Computed values

- zinc-blende Si0.5Ge0.5: PBE+D2 (remark: doubtful: it includes the strain energy of another functional's geometry) formation energy from the elements 0.02 eV per atom
- wurtzite aluminum antimonide: PBEsol+D4 formation energy from the elements -0.06 eV per atom; vs experimental value: AlSb (zincblende, F-43m): formation enthalpy -50.2 kJ/mol (300 K)
- PZT 50/50 (Amm2, no. 38): PBE (remark: doubtful: it includes the strain energy of another functional's geometry) formation energy from the elements -2.35 eV per atom
- niobium disilicide (Fm-3m, no. 225): PBE+rVV10L formation energy from the elements 0.35 eV per atom; vs experimental value: NbSi2 (hexagonal, P6222): formation enthalpy -138.1 kJ/mol (298 K)